Calculated properties

Ni2 Se3 (space group #166) by SevenNet-l3i5 (machine-learned potential) (remark: doubtful: it includes the strain energy of another functional's geometry) => energy of formation -0.17 eV per atom
PbSnO3 (space group Fd-3m), at 6 GPa by HISS => density of states within about 0.4 eV of the Fermi level 0.279 states/eV per atom
Mg2PbZnSe4 (space group Pm) by DD-r2SCANH => calculated band gap 1.85 eV
Ni2BiCuIn8 (space group P422) by optPBE-vdW => calculated band gap 0.00 eV